DFT results

Formula & System & Method & Remark & Result \\
\hline
the aqueous cleavage of the Si-O bond of Si(OSiH3)3-OH (a cluster model of SiO2) by water (helped by HF) & 3 further explicit waters, etchant at 1 mol/L, associative path & LC-ωPBE-D3(BJ)/SMD//B3LYP-D4 & this method missed its lab check; the change with temperature is unreliable & log10 of the Eyring rate per bond in s⁻¹ (80 °C, 1 mol/L of etchant) -1.2 \\
B(OH)F-OSi(OH)3 + HF + H3O⁺ reaction in water (B-O cleavage, borosilicate glass cluster model) & 3 additional explicit water molecules, 1 M preassociated etchant, associative pathway & ωB97M-V/C-PCM//B3LYP-D4 & this method missed its lab check; the change with temperature is unreliable; rough, as its top isn't a saddle & log10 of the Eyring rate per bond in s⁻¹ (80 °C, 1 mol/L of preassociated etchant) 6.1 \\
aqueous cleavage of the Si-O bond of Si(CH3)2-O in the ring Si(CH3)2O(SiH2O)2 (a cluster model of a low-k organosilicate) by H3PO4 & explicit solvation by 3 extra waters, 1 molar etchant, direct channel, not via an adduct & r²SCAN-D4/SMD//B3LYP-D4 & this method missed its lab check; the change with temperature is unreliable & log10 of the Eyring rate per bond in s⁻¹ (80 °C, 1 mol/L of etchant) -2.6; log10 of the Eyring rate per bond in s⁻¹ (160 °C, 1 mol/L of etchant) -1.7 \\
Sn-O scission by HCl(aq) in Sn(CH3)2(OH)-OSn(OH)2CH3 (Sn-oxo resist cluster model) & route starting with metal binding of the new group, in 1 M pre-associated etchant with 3 extra explicit solvent waters & LC-ωPBE-D3(BJ)/SMD//B3LYP-D4 & this method missed its lab check; the change with temperature is unreliable; the vibrations don't confirm a saddle; a lower path may exist; the metal has fewer neighbors than in many solids, so may react far more easily than its film; the metal may hold too few waters; ωB97M-V's barriers on metals are below measured ones; forms with a further bridge, which can be much lower, were left out & log10 of the Eyring rate per bond in s⁻¹ (80 °C, 1 mol/L of preassociated etchant) 9.1 \\
the aqueous cleavage of the Ge-Si bond of GeH2(SiH3)-SiH3 (a cluster model of SiGe) by OH⁻ & 4 further explicit waters, etchant at 1 mol/L, direct path with no adduct & ωB97M-V/C-PCM//B3LYP-D4 & this method missed its lab check; the change with temperature is unreliable; ωB97M-V's barriers for Ge and SiGe are far above those from measured etch rates & log10 of the Eyring rate per bond in s⁻¹ (80 °C, 1 mol/L of etchant) -6.4 \\
Si–O scission by H2F3⁻(aq) at the Si(OH)2-O linkage of the ring cluster Si(OH)2O(SiH2O)2 representing strained SiO2 & associative pathway, 3 additional explicit waters, etchant concentration 1 mol/L & LC-ωPBE-D3(BJ)/SMD//B3LYP-D4 & this method missed its lab check; the change with temperature is unreliable & log10 of the Eyring rate per bond in s⁻¹ (80 °C, 1 mol/L of etchant) 2.8 \\
Si-O cleavage by aqueous HF/H3PO4 in a Si(OSiH3)(OH)2-OH cluster representing SiO2 & 3 additional explicit water molecules, 1 M preassociated etchant, associative pathway & LC-ωPBE-D3(BJ)/SMD//B3LYP-D4 & this method missed its lab check; the change with temperature is unreliable & log10 of the Eyring rate per bond in s⁻¹ (80 °C, 1 mol/L of preassociated etchant) 2.4; log10 of the Eyring rate per bond in s⁻¹ (160 °C, 1 mol/L of preassociated etchant) 2.2 \\
breaking of the Ge-O bond in a cluster model of GeO2, Ge(OGeH3)2(OH)-OGeH3, on reaction with HCl in the aqueous phase & 3 additional explicit water molecules, 1 M preassociated etchant, associative pathway & LC-ωPBE-D3(BJ)/SMD//B3LYP-D4 & this method missed its lab check; the change with temperature is unreliable & log10 of the Eyring rate per bond in s⁻¹ (80 °C, 1 mol/L of preassociated etchant) 7.1 \\
cleavage of the Si–Br bond in the Si(SiH3)3–Br cluster model of halogen-etched silicon by HF2⁻ in aqueous solution & associative pathway, 2 additional explicit waters, etchant concentration 1 mol/L & PBE0-D3(BJ)/SMD//B3LYP-D4 & this method missed its lab check; the change with temperature is unreliable; rough, as its top isn't a saddle & log10 of the Eyring rate per bond in s⁻¹ (80 °C, 1 mol/L of etchant) 6.6 \\
cleavage of the silicon–bromine bond by aqueous F⁻ on a halogen-etched silicon surface modeled as a Si(SiH3)3–Br cluster & associative pathway, 2 additional explicit waters, etchant concentration 1 mol/L & r²SCAN-D4/SMD//B3LYP-D4 & this method missed its lab check; the change with temperature is unreliable; rough, as its top isn't a saddle & log10 of the Eyring rate per bond in s⁻¹ (80 °C, 1 mol/L of etchant) 7.5 \\
breaking of the Si-Ge bond in a cluster model of SiGe, Si(GeH3)(OH)2-GeH3, on reaction with HF in the aqueous phase & associative pathway, 4 additional explicit waters, etchant concentration 1 mol/L & PBE0-D3(BJ)/SMD//B3LYP-D4 & this method missed its lab check; the change with temperature is unreliable; ωB97M-V's barriers for Ge and SiGe are far above those from measured etch rates & log10 of the Eyring rate per bond in s⁻¹ (80 °C, 1 mol/L of etchant) 3.0 \\
aqueous cleavage of the Si-Si bond of SiH2(NH2)-SiH3 (a cluster model of silicon-rich nitride) by F⁻ & associative pathway, 3 additional explicit waters, etchant concentration 1 mol/L & ωB97M-V/C-PCM//B3LYP-D4 & this method missed its lab check; the change with temperature is unreliable & log10 of the Eyring rate per bond in s⁻¹ (80 °C, 1 mol/L of etchant) 2.0 \\